First-principles data

We ran rev-vdW-DF2//r²SCAN+rVV10 on the removal of one surface atom as AlI(g) on Al(110) slab, initially bare, with I surface coverage of 1.1 atoms per square nanometre (0.90 nm^2 surface supercell) (remark: not checked against measurements; an upper bound) and found that its ΔE_removal at the most favorable site found, with any ligands drawn from the surface is 2.21 eV.

We ran r2SCAN on lead interstitial in amorphous Al2O3 (charge state +3, ground-state site in each structural model, averaged over models) (remark: a learned potential made the glass; charge or spin leaves the guest in some cells) and found that its Pb Bader charge is 1.54 e and its total magnetization is 1 μB.

When OH on Se's site in free-standing monolayer 1T-PtSe2 is calculated with rev-vdW-DF2 (remark: its spin or shape changed in this method; a lower bound, as the guest's own compounds aren't counted; not checked against measurements), the formation energy for q = 0, Pt-rich, with μ_O set by O2 gas and μ_H by H2 gas is -0.96 eV and the formation energy for q = 0, Se-rich, with μ_O set by O2 gas and μ_H by H2 gas is -0.52 eV.

When Fe_Si in alpha-quartz SiO2 (charge -1, spin 5/2, about C2 symmetry, nucleus: O with 1 Si at 1.58 Å and 1 Fe at 1.83 Å, 1.83 Å from the atom with the most spin, mean of 2 alike) is calculated with PBEsol on HSE06 geometries, the isotropic hyperfine interaction with the oxygen-17 nucleus is -13.6 MHz, the axial component of the ¹⁷O hyperfine tensor, (A∥ − A_iso)/2 is -1.66 MHz, the ¹⁷O quadrupole coupling constant is -2.91 MHz and the Voronoi spin population of the atom is 0.212 electrons.